Simulation summary

Q: What does HSE06 give for KGdTe₂ [R3̄m]?
A: The highest spin moment of any atom is 7.069 Bohr magnetons.

Task: estimate the r2SCAN result for Hf₄Mo [I4/m].
Answer: elastic stiffness c33 224.0 GPa, elastic stiffness c44 55.00 GPa, Hill-averaged Poisson ratio 0.353, polycrystalline longitudinal elastic wave velocity vl 3.539 km s⁻¹, transverse wave speed cT in a polycrystalline solid 1.686 km s⁻¹ and Debye temperature ΘD from the average sound velocity 205.2 K

Q: What does LAK give for Bi₄S₃O₄ [Amm2]?
A: The computed VBM–CBM gap is 1.90 eV.

Q: What does RPA@r2SCAN give for Zr₂Ti₃Al [R3̄m]?
A: The formation enthalpy is -0.08 eV atom⁻¹.

Task: estimate the HSE06 result for MgZrCo4 [F-43m] (remark: doubtful: the run may have ended in a false, metastable or unconverged electronic or spin state; without LO-TO splitting).
Answer: highest-frequency Γ mode without LO–TO splitting 322 cm^-1

Q: What does PET-OMAD-S (machine-learned potential) give for AuRhO₂ [R3̄m]?
A: The compression modulus is 183 GPa.

Q: What does PBEsol give for Na₂CuPS₄ [I4̄]?
A: The mean clamped-ion dielectric constant is 5.660, the zero-frequency electronic refractive index (directional average) is 2.379 and the birefringence n∥ − n⊥ relative to the optic axis is -0.100.

Task: estimate the HSE06 result for In₄N₃As [Pmm2] (remark: without LO-TO splitting).
Answer: highest-frequency Γ mode without LO–TO splitting 543 cm^-1

Q: What does PBEsol give for Ti₂TaGe₆ [C222]?
A: The formation enthalpy is -0.47 eV atom⁻¹.

Task: estimate the r2SCAN+D3(BJ) result for MgBi₂Te₄ [R3̄m] (+1.2% shear strain between [0001] and [1-100]).
Answer: strain energy per atom 0.298 meV atom⁻¹ and shear stress component 0.247 GPa

Task: estimate the PET-OMAD-S (machine-learned potential) result for Mg₃ZnSeTe₃ [Cm].
Answer: average volume per atom 30.1 Å³/atom

Task: estimate the r2SCAN+D3(BJ) result for HfSn₃S₃Se₅ [P3m1] (+1.5% uniaxial strain along [11-20]).
Answer: length of lattice vector a 3.754 Å, unit-cell edge length c 24.38 Å, calculated density 5.671 g cm⁻³, ⟨dNN⟩ 2.628 Å, min. Sn–1NN distance 2.588 Å and maximum first-shell bond length around tin 2.702 Å